Simulation summary

Formula, System, Functional, Remark, Ground-state q_Bader(Si) [e], "QTAIM charge of Si in the presence of the core hole, including the hole's charge [e]"
fluorine-passivated Si(100)-2×1 surface with a single F on every dimer atom, "surface Si atom (bonded to H and 3 Si; 1.5 Å below the adsorbate-free surface's top heavy atom) beside reacted trisilylamine (split into FH8NSi3 (with F from the slab, with no bond to the surface) and H (on Si)), θ = 0.85 nm⁻²", r2SCAN on r2SCAN+rVV10 geometries, other products may be lower, 0.72, -0.71